| Compound | Symmetry | System | Method | Remark | Direction-averaged surface stress (tensile positive) [N/m] |
|---|---|---|---|---|---|
| (10-11) hexagonal Ir₂B₃ surface | P6₃/mmc | B-terminated, with B and IrB beneath | DFT-r2SCAN | - | 0.5 |
| (001) monoclinic TbCuS₂ surface | P2₁/c | terminated by half a plane of S, with Cu beneath | DFT-r2SCAN | 4f levels left out | -0.6 |
| (101) orthorhombic TaIr surface | Pmma | Ir-terminated, with Ta beneath | DFT-r2SCAN | - | 1.7 |
| (100) orthorhombic Pd₅Al₃ surface | Pbam | Pd-terminated, with Al beneath | DFT-r2SCAN | - | 1.3 |
| (110) cubic Y₃Ru₄Ge₁₃ surface | Pm-3n | terminated by half a plane of Ru₂Ge, with 3 Ge beneath | DFT-r2SCAN | - | 0.4 |
| (110) cubic Po surface | Pm-3m | terminated by half a plane of Po, with Po beneath | r2SCAN+rVV10 | - | 0.6 |
| Sc6In2O | Fm-3m | (111) surface, ending in half a plane of O over Sc3In | DFT-r2SCAN | - | 0.1 |
| Zr8C2N3 | C2/m | (110) surface, ending in 2 Zr over CN | DFT-r2SCAN | - | 2.3 |
| (001) tetragonal Ba₂Cu₂CoO₂S₂ surface | I4/mmm | terminated by half a plane of Cu, with S beneath | DFT-r2SCAN | - | -0.9 |
| (11-20) hexagonal CuAuGa₂O₄ surface | P-6m2 | CuAuGa₂O₄-terminated, with CuAuGa₂O₄ beneath | DFT-r2SCAN | - | 1.1 |
| Sr2Au2Bi | Cmmm | (110) surface, ending in Sr over Au | r2SCAN+rVV10 | - | 0.4 |
| (100) monoclinic AuIn₂ surface | P2₁/m | In-terminated, with In, Au, Au, In, In, In, In and Au beneath | DFT-r2SCAN | - | -0.1 |
| CuMgInTe3 | Cm | (010) surface, ending in CuMgInTe3 over CuMgInTe3 | r2SCAN+rVV10 | - | 0.4 |
| (001) monoclinic Ge₃SeS₂ surface | P2₁/m | S-terminated, with Ge beneath | r2SCAN+rVV10 | - | 0.4 |
| (100) monoclinic AgNb₂PS₁₀ surface | C2/c | S-terminated, with Ag beneath | r2SCAN+rVV10 | - | -0.2 |
| (20-1) monoclinic Li₂Ti₆O₁₃ surface | C2/m | terminated by Li (out of LiO), with O, O (out of LiO) and Ti beneath | DFT-r2SCAN | - | 0.8 |
| (20-1) monoclinic Tl₂Cu₂Hf₃Se₈ surface | C2/m | Tl-terminated, with Se beneath | r2SCAN+rVV10 | - | 0.1 |
| BaPtTaO6 | P312 | (11-22) surface, ending in half a plane of O over O, half a plane of O and BaPtTa | DFT-r2SCAN | - | 0.2 |
| (001) triclinic NaCuZr₂F₁₁ surface | P-1 | terminated by half a plane of Na, with F beneath | DFT-r2SCAN | - | 0.3 |
| (101) tetragonal Ce₂O₂Te surface | I4/mmm | terminated by half a plane of Te, with O beneath | DFT-r2SCAN | - | 0.2 |
| (100) triclinic AuSb₂F₁₂ surface | P-1 | F-terminated, with 2 F beneath | r2SCAN+rVV10 | - | 0.1 |
| UPdGe | Pnma | (101) surface, ending in U2PdGe over PdGe | DFT-r2SCAN | - | 1.1 |
| CuV2O6 | P-1 | (101) surface, ending in O over 2 O | DFT-r2SCAN | - | 1.0 |
| (110) orthorhombic Ag₂SnTeS₂ surface | Cmc2₁ | AgSnTeS-terminated, with Ag beneath | r2SCAN+rVV10 | - | 0.5 |